{"formula": "scandium zinc rhodium oxide ScZnRhO4", "sg": "Imma, #74", "xc": "r²SCAN+D3(BJ)", "electron effective mass [m_e]": 0.59}